First-principles data

Formula  Space group  System  Method  Remark  Result
MgCd3SeS3  #38  -  BEEF-vdW  -  electron band mass 0.15 mₑ
Nb  #229  biaxially strained by +2% in the (001) plane, cell otherwise fixed  EAM (force field)  -  energy relative to the unstrained structure 14.96 meV atom⁻¹; avg. in-plane stress (+ = tension) 6.468 GPa
MgHfZn  #107  -  r²SCAN  -  calculated energy band gap 0.00 eV
BaMgLa2O5  #71  -  vdW-DF-cx  doubtful: it includes the strain energy of another functional's geometry  E_form -3.33 eV per atom